When a Zn atom (bonded to 4 O; 3.77 Å from the defect) at an O vacancy holding one H (charge +1; as H on metal; the missing O was bonded to 1 Ga and 3 Zn; nearest metals Zn at 1.7 Å, Zn at 2.1 Å, Ga at 2.7 Å, Zn at 2.7 Å and Ga at 3.5 Å) in a-In–Ga–Zn–O with cation ratio In:Ga:Zn = 1:3:6 is calculated with r2SCAN (remark: not checked against measurements; a learned potential made the glass; without the cell's charged background, about 0.2 eV higher per unit of positive charge; with the core hole its sign may differ), the initial-state contribution to the Zn 1s binding energy shift from the average over Zn atoms in the defect-free film is 0.13 eV and the initial-state chemical shift of the Zn 1s XPS binding energy from the same atom's defect-free value is 0.20 eV.
When a Zn atom (bonded to 4 O; 2.21 Å from the defect) at an O vacancy holding two H (charge 0; as two H on metals; the missing O was bonded to 4 Zn; nearest metals Zn at 1.9 Å, Zn at 1.9 Å, Zn at 1.9 Å, Zn at 2.2 Å and Ga at 3.5 Å) in a-In–Ga–Zn–O with cation ratio In:Ga:Zn = 5:1:6 is calculated with r2SCAN (remark: not checked against measurements; a learned potential made the glass; with the core hole its sign may differ), the initial-state contribution to the Zn 1s binding energy shift from the average over Zn atoms in the defect-free film is 0.22 eV and the initial-state chemical shift of the Zn 1s XPS binding energy from the same atom's defect-free value is 0.53 eV.
When a Zn atom (bonded to 4 O; 3.82 Å from the defect) at an O vacancy (charge +2; the missing O was bonded to 1 In and 2 Zn; nearest metals Zn at 2.2 Å, In at 2.2 Å, Zn at 2.2 Å, Zn at 2.5 Å and Zn at 2.8 Å) in indium zinc oxide (amorphous, 1 In per 3 Zn) is calculated with r2SCAN (remark: not checked against measurements; a learned potential made the glass; without the cell's charged background, about 0.2 eV higher per unit of positive charge; with the core hole its sign may differ), the initial-state contribution to the Zn 1s binding energy shift from the average over Zn atoms in the defect-free film is -0.34 eV and the initial-state chemical shift of the Zn 1s XPS binding energy from the same atom's defect-free value is -0.02 eV.
When a Zn atom (bonded to 4 O; 2.49 Å from the defect) at interstitial H (charge -1; as a hydroxyl; nearest metals Zn at 2.5 Å, Zn at 2.5 Å, Zn at 2.5 Å, Zn at 2.6 Å and Zn at 3.1 Å) in amorphous In-Zn oxide (In:Zn = 1:5) is calculated with r2SCAN (remark: not checked against measurements; a learned potential made the glass; it may ionize in a larger cell; metals trap two of the electrons, and in HSE06 such forms are almost never as stable as charge +1; without the cell's charged background, about 0.2 eV higher per unit of positive charge; with the core hole its sign may differ), the initial-state contribution to the Zn 1s binding energy shift from the average over Zn atoms in the defect-free film is -0.26 eV and the initial-state chemical shift of the Zn 1s XPS binding energy from the same atom's defect-free value is 0.15 eV.